Computed values

With LAK on r2SCAN geometries, we obtain for a Zn atom (bonded to 4 O; 3.29 Å from the defect) at an O vacancy with one H 4.0 Å away (charge -1; as H on metal; the missing O was bonded to 4 Zn; the metals nearest to the vacant site are In at 1.9 Å, Zn at 2.0 Å, Zn at 2.0 Å, Zn at 2.0 Å and In at 3.2 Å) in amorphous oxide of In and Zn in the atomic ratio 1:5 (remark: such values missed their lab check; a learned potential made the glass; it may ionize in a larger cell; metals trap two of the electrons, and in HSE06 such forms are almost never as stable as charge +1; the sign means little, as η is near 1) a ⁶⁷Zn C_Q of 16.0 MHz.

With r2SCAN meta-GGA, we obtain for Cu substituting for Si at the Σ3 (111)[1-10] symmetric tilt boundary in fluorite NiSi2 (solute concentration at the boundary of 1 atom/0.88 nm²) (remark: not checked against measurements) a solute binding energy at the most stable site relative to a substitutional site in bulk NiSi2, negative if bound of 1.57 eV.